At the r2SCAN with the coupling to phonons level, Li3Cd2In3 (Immm) shows a Sommerfeld coefficient γ (r2SCAN, SOC-corrected where applicable) of 8.73 mJ/(mol K²).

According to Eliashberg theory (on r2SCAN's linear response, with PBEsol's spin-orbit correction), Sc4GeTe3 (Cmmm) has a Sommerfeld coefficient γ (r2SCAN, SOC-corrected where applicable) of 12.20 mJ/(mol K²), a superconducting transition temperature from anisotropic Eliashberg theory in r2SCAN, including any correction for spin-orbit coupling of 0.0 K, a λ of 0.27, an isotropic Eliashberg Tc of 0.0 K, a λ⟨ω²⟩ (r2SCAN, with any SOC correction) of 106 meV² and an ω_log (r2SCAN, with any SOC correction) of 16.7 meV.